[rev-vdW-DF2] atomic Cl adsorbed on Co/Si-terminated CoSi(100) precovered with 1.9 (Cp) per nm², 1.56 nm² cell: shortest adsorbate-to-substrate Cl–Co bond distance = 2.22 Å
[RPBE on r2SCAN geometries] ruthenium (Ru) in P63/mmc, iridium on a lattice site (IrRu) (remark: not checked against measurements): Ir defect formation energy (reference: elemental bulk Ir) = -0.25 eV